DFT results

compound, space group, system, theory, remark, result
ordered Mg0.25Zn0.75Se, P-43m, "Ba-for-Mg substitution, ordered alloy", DD-RSH-CAM, this charge state isn't settled, "nearest-neighbor Ba-Se distance (charge state +1) 2.97 angstrom; Ba off-site displacement, q = +1 0.50 angstrom; nearest-neighbor Ba-Se distance (charge state 0) 2.97 angstrom; Ba off-site displacement, q = 0 0.09 angstrom"
monoclinic hafnium oxide, P21/c, "Tc-for-Hf substitution, charge -2, spin 1/2, about C1 symmetry, nucleus: Tc with 6 O at 2.07 to 2.33 Å, part of the defect and with the most spin", PBEsol on HSE06 geometries, "not checked against measurements; the sign means little, as η is near 1", e²qQ/h of ⁹⁹Tc 24.0 MHz
ZnF2(110) slab with one more ZnF2 unit, -, "ligand transfer F* + AlCl(CH3)2 → Cl* + AlF(CH3)2, which hands Cl to the added Zn atom (originally bonded to 5 F), 1.65 nm² surface cell", ωB97M-V//r2SCAN+rVV10, r2SCAN+rVV10 missed its lab check on barriers; a higher saddle may lie on the way, "activation energy Ea, referenced to the adsorbed state 0.31 eV; TS energy relative to separated reactants -2.06 eV; reverse activation energy from the adsorbed products 0.37 eV"
ditantalum nitride (Ta2N), P-3m1, "freestanding 3.92 nm (0001) film, 24 atomic layers thick, terminated on each side by Ta 1.26 Å above the next N plane before relaxation, current in the [11-20] direction at 300 K", RPBE on rescaled r2SCAN geometries, not checked against measurements, ballistic conductance per unit width at E − EF = -0.2 eV 29.8 G₀/nm; ballistic conductance per unit width at E − EF = -0.1 eV 25.5 G₀/nm; ballistic conductance per unit width at E − EF = +0.1 eV 29.2 G₀/nm; ballistic conductance per unit width at E − EF = +0.2 eV 29.8 G₀/nm
"TS3 for H2O-mediated Si-Ge bond rupture in Si(GeH3)(OH)2-GeH3, a cluster representing SiGe, in aqueous solution", -, "6 further explicit waters, in pure water, associative path; at this point: H transfer", B3LYP-D4/C-PCM, -, r(Si–Ge_leaving) 4.693 angstrom; magnitude of the unstable-mode frequency 639 cm-1
Cr substituting for Al at the Σ3 (111)[1-10] symmetric tilt grain boundary in RhAl with the CsCl structure, -, solute coverage of one atom per 0.61 nm², DFT-r2SCAN, not checked against measurements, "minimum segregation energy over all sites, relative to a substitutional site in bulk RhAl (negative if bound) 0.03 eV"
sphalerite zinc selenide, -, Bi-for-Se substitution, DFT-r2SCAN, the spin is unsure, "unpaired-spin count for q = +1 2; unpaired-spin count for q = 0 1; unpaired-spin count for q = -1 0.0; local magnetic moment on the Bi atom in charge state +1, within its PAW sphere 0.82 μB; local magnetic moment on the Bi atom in charge state 0, within its PAW sphere 0.39 μB"
rutile tin dioxide, -, "Sb-vacancy pair (Sb_Sn–v_Sn), minimum-energy configuration at every charge state", DFT-r2SCAN, not checked against measurements, "relaxation volume ΔV_rel of the -2 charge state, Fermi energy at the valence band edge 4.1 Å³; relaxation volume in charge state -2 with the Fermi level at the conduction band minimum -13.0 Å³"
diamond cubic silicon, -, "Se-H pair (Se_Si–H_i), charge 0, spin 1/2, about C3v symmetry, nucleus: Si with 4 Si at 2.35 to 2.36 Å, 3.76 Å from the atom with the most spin, mean of 6 alike", r2SCAN on HSE06 geometries, the cell is far too small for this state, Voronoi atomic spin population ρ 0.014 electrons
wurtzite aluminum nitride, P63mc, "C-Ca pair (C_N–Ca_Al), charge +1, spin 1/2, about Cs symmetry, nucleus: N with 4 Al at 1.85 to 1.90 Å, 2.82 Å from the atom with the most spin, mean of 2 alike", DD-PBE0 on HSE06 geometries, this charge is never the stable one, ¹⁴N isotropic hyperfine coupling constant 3.30 MHz; ¹⁴N anisotropic hyperfine constant b (A∥ = a + 2b) 3.45 MHz; e²Qq/h (¹⁴N) 0.14 MHz; Voronoi atomic spin population ρ 0.060 electrons
cubic scandium oxide, Ia-3, Ru interstitial, DFT-HSE06, a lower state may be missing; less sure for a partly filled d or f shell; the host's gap may be too narrow; this method missed its lab check, triple donor level (+2/+3) above Ev 1.51 eV; triple donor level (+2/+3) below Ec 4.20 eV; double donor level (+1/+2) above Ev 4.05 eV; double donor level (+1/+2) below Ec 1.67 eV; donor level (0/+1) above Ev 4.62 eV; donor level (0/+1) below Ec 1.09 eV
aqueous cleavage of the Si-O bond of Si(OH)2-O in the ring Si(OH)2O(SiH2O)2 (a cluster model of strained SiO2) by two HF, -, "3 additional explicit water molecules, 1 M preassociated etchant, alternative associative pathway, not the lowest path found", LC-ωPBE-D3(BJ)/SMD//B3LYP-D4, this method missed its lab check, Gibbs energy of activation at 25 °C taken as the largest increase from the reactants or any preceding minimum 60.5 kJ mol⁻¹
amorphous phase of Al2SiO5, -, one Kr atom, transition-state theory on r2SCAN+rVV10, "not checked against measurements; a learned potential made the glass; uncertain by an order of magnitude or more; a real film may be far more permeable; in some cells one of the path's saddles is unconfirmed, so the barrier may be too low", "log10 of the permeability coefficient in mol/(m·s·Pa) at infinite dilution and 25 °C, median over 5 simulation cells -75.3; log10 of the permeability coefficient in mol/(m·s·Pa) at infinite dilution and 200 °C, median over 5 simulation cells -52.9; log10 of the permeability coefficient in mol/(m·s·Pa) at infinite dilution and 400 °C, median over 5 simulation cells -41.5; log10 of the permeability coefficient in mol/(m·s·Pa) at infinite dilution and 900 °C, median over 5 simulation cells -30.0"
"TaO(OH)2–OTaO(OH)2 + H2O (aqueous Ta–O cleavage, Ta2O5 cluster model)", -, "no further explicit solvent waters, etchant at 1 M, hydrolysis pathway", LC-ωPBE-D3(BJ)/SMD//B3LYP-D4, "this method missed its lab check; the metal has fewer neighbors than in many solids, so may react far more easily than its film; the metal may hold too few waters; ωB97M-V's barriers on metals are below measured ones; forms with a further bridge, which can be much lower, were left out", Gibbs energy of activation at 25 °C taken as the largest increase from the reactants or any preceding minimum 48.6 kJ mol⁻¹; log10 of the Eyring rate constant per bond (s⁻¹) in pure water at 25 °C 4.3
InGaZnO4, -, "recoiling O atom, layered, Ga/Zn-ordered structure, axes b < a < c, bonded to 3 In and 1 Zn, 182-atom cell at 0 K, kicked along [-0.12 -1 0.98], 48° from pointing at a bonded neighbour, on a line that passes 0.6 Å from the Ga atom 4.5 Å ahead, one trajectory after a recoil of 15.7 eV", r2SCAN molecular dynamics, -, "final number of gallium vacancies (V_Ga) 0.00; final number of indium vacancies (V_In) 0.00; final number of oxygen vacancies (V_O) 1; final number of zinc vacancies (V_Zn) 0.00; number of surviving interstitials, off-site atoms and antisites 1; number of same-species replacements 0.00"
gas-phase reaction Ir(C5Me5)(C2H4)2 → Ir(C2H4)2 + C5Me5, -, -, a collision-limit estimate on r2SCAN-D4//PBE0-D3(BJ), not checked against measurements, log₁₀ of the upper-bound high-pressure-limit rate coefficient in s⁻¹ at 200 °C -16.1; log₁₀ of the upper-bound high-pressure-limit rate coefficient in s⁻¹ at 300 °C -9.8; log₁₀ of the upper-bound high-pressure-limit rate coefficient in s⁻¹ at 400 °C -5.3
α-cristobalite SiO2(101) with a single-silanol density of 4.9 nm⁻², -, "band of the Si-O stretch of OH bonded to Si (mixed with the bend of OH bonded to Si; motion of the slab's own bonds; the higher in wavenumber of 2 such; one mode per cell) at the reacting site before the step O-MoOCl3* + H2S → O-MoOCl2(SH)* + HCl (earlier: MoOCl4 binds at O-H and loses Cl as HCl), cell area 1.6 nm²", DFT-PBEsol, such values missed their lab check in r2SCAN+rVV10, harmonic vibrational frequency 908 cm-1
amorphous phase of In-Ga-Zn-O with 2:1:3 cation stoichiometry, -, "Ga atom (bonded to 4 O; 3.93 Å from the defect) at an O vacancy (charge 0; the missing O was bonded to 2 In, 1 Ga and 1 Zn; nearest metals In at 1.7 Å, Zn at 1.9 Å, Ga at 2.1 Å, In at 2.7 Å and Zn at 3.7 Å)", LAK on r2SCAN geometries, "such values missed their lab check; a learned potential made the glass; the sign means little, as η is near 1", ⁷¹Ga quadrupole coupling constant (C_Q) -13.3 MHz
the reaction Si3H8* → SiH3SiHSiH3* + H* on Si-terminated MnP-type RhSi(011) (axes b < a < c) precovered with 10.1 F per nm², -, 1.58 nm² cell, harmonic transition-state theory on optB88-vdW//rev-vdW-DF2, "the same calculation in rev-vdW-DF2 missed its lab check on clean surfaces' barriers; the surface itself rearranges; the layer rearranges into a lower form than its reference; the layer has a lower arrangement that the search missed; counts from the reactant's rearranged layer; the top may be too high, as its layer is in a higher form than the reactant's; may include a further rebuilding of the surface; DFT didn't follow the whole path", decadic logarithm of the forward rate coefficient in s⁻¹ at 200 °C 9.0; decadic logarithm of the forward rate coefficient in s⁻¹ at 300 °C 9.7; decadic logarithm of the forward rate coefficient in s⁻¹ at 400 °C 10.2
amorphous phase of In-Ga-Zn-O with 1:2:1 cation stoichiometry, -, "O atom (bonded to 2 In, 1 Ga and 1 Zn; 3.45 Å from the defect) at interstitial H (charge +1; as a hydroxyl; nearest metals Ga at 2.4 Å, Zn at 2.6 Å, Ga at 2.7 Å, Ga at 3.3 Å and In at 3.4 Å)", DFT-r2SCAN, "not checked against measurements; a learned potential made the glass; without the cell's charged background, about 0.2 eV higher per unit of positive charge; with the core hole its sign may differ", "O 1s binding energy shift in the initial-state approximation, relative to the O mean in the pristine film -0.03 eV; initial-state O 1s core-level shift (CLS) from the same atom's binding energy in the pristine structure 0.09 eV"
cubic boron arsenide, F-43m, "missing As atom, spin-polarized, total moment 0 μB at charge state +1 and 1 μB at charge state 0", DD-r2SCAN, the same atoms are lower as another defect; such values missed their lab check, "vertical PL energy, conduction band electron captured by the defect at q = +1 1.13 eV; vertical photoionisation energy for electron release from charge state 0 1.25 eV; vertical transition energy for radiative hole capture, initial charge state 0 0.63 eV; vertical excitation energy from the VBM to the defect level, initial charge state +1 0.75 eV"
the reaction Pt(CH3)2(cod)(g) + 1/2 CH3OH(g) → Pt(s) + 5 C2H2(g) + 1/2 CO(g) + 5 H2(g), -, "cod: 1,5-cyclooctadiene", ωB97M-V with measured sublimation enthalpies, this method missed its lab check, 298 K reaction enthalpy 11.20 eV
nickel monoaluminide (NiAl), Pm-3m, fully relaxed (112)[11-1] shear deformation, DFT-r2SCAN, -, separation of the nickel–aluminum neighbours most extended by the load when sheared to 0% strain 2.477 angstrom; separation of the nickel–aluminum neighbours most extended by the load when sheared to 1.4% strain 2.482 angstrom; separation of the nickel–aluminum neighbours most extended by the load when sheared to 3.5% strain 2.492 angstrom; separation of the nickel–aluminum neighbours most extended by the load when sheared to 7% strain 2.512 angstrom; separation of the nickel–aluminum neighbours most extended by the load when sheared to 10.5% strain 2.539 angstrom
isolated Si adatom on Ir(100), -, -, DFT-PBEsol, the same calculation in r2SCAN+rVV10 missed its lab check on barriers, hopping barrier along the easiest diffusion direction 1.318 eV; barrier for replacement of a surface-layer atom by the adatom (exchange process) 1.353 eV
reaction Co(cyclo[CCHCHCHCH])* → Co* + cyclo[CCHCHCHCH]* on Co/Si-terminated CoSi2(110), -, -, rev-vdW-DF2, the saddle has no imaginary mode on a rigid slab, "breaking Co-C bond distance at the TS 3.23 angstrom; q_ads(TS), net Bader charge -1.46 e; ZPE difference between transition state and initial state -0.02 eV"
rutile titanium dioxide, P42/mnm, "Ga-Ga pair (Ga_Ti–Ga_Ti), q = -2", DFT-r2SCAN, -, O Bader charge averaged over 2 atoms located 1.3 Å from the center of the defect -1.20 e; O Bader charge averaged over 4 atoms located 2.5 Å from the center of the defect -1.18 e; Ti Bader charge averaged over 2 atoms located 3.1 Å from the center of the defect 2.33 e; O Bader charge averaged over 4 atoms located 3.2 Å from the center of the defect -1.19 e; Ti Bader charge averaged over 2 atoms located 4.4 Å from the center of the defect 2.35 e
Pt on W's site in amorphous W2C, -, mean over sites, RPBE on r2SCAN geometries, not checked against measurements; a learned potential made the glass; only 1 site gave a value; sites were chosen for an easy hop of the host's atom, binding energy of the solute–V_W pair at neighbouring sites (positive = bound) -0.73 eV; Em into a neighbouring V_W 1.03 eV; relative activation energy for vacancy hopping vs W (barrier difference less binding) 0.79 eV
Al2O3 (bulk), R-3c, etch reaction 1/2 Al2O3(s) + 3 iPrOH(g) → Al(OiPr)3(g) + 1.5 H2O(g), RPBE//r2SCAN+rVV10, only r2SCAN+rVV10 has a lab check's verdict, overall ΔE per removed atom 1.60 eV
gas-phase protolysis Si(CH3)(N(CH3)2)(OCH3)2 + CH3OH → Si(N(CH3)2)(OCH3)3 + CH4, -, -, ωB97X-D3(BJ), -, entropy of reaction at 298 K and 1 bar -30.0 J/(mol K); ΣZPE(products) − ΣZPE(reactants) -0.6 kJ mol⁻¹
amorphous In-Ga-Zn oxide (In:Ga:Zn = 2:1:2), -, "O atom (bonded to 2 In and 1 Zn at 1.92 to 2.14 Å), defect-free, quenched sample 6", DFT-r2SCAN, such values missed their lab check; a learned potential made the glass, ¹⁷O quadrupolar coupling constant C_Q 4.50 MHz; electric field gradient asymmetry parameter 0.33
polar orthorhombic (Pca21) ZrO2 with Al on 3.12% of the cation sites and H on 1.56% of the anion sites, -, "stress-free, one quasi-random Zr31AlO63H cell", r2SCAN+rVV10, -, average Z*_Born(Al) 3.46 e; average Z*_Born(Zr) 5.35 e; average Z*_Born(O) -2.67 e; average Z*_Born(H) -0.90 e
intermediate of the gas-phase ligand exchange Al(CH3)2Cl + Al(N(CH3)2)3 → Al(N(CH3)2)(CH3)Cl + Al(N(CH3)2)2(CH3), -, "singlet, with both the reactant and the product bonds", ωB97X-D3(BJ), -, Al-C internuclear distance for the bond formed in going from reactants to products 2.14 angstrom; Mayer bond order of the Al–C bond formed in the reaction 0.66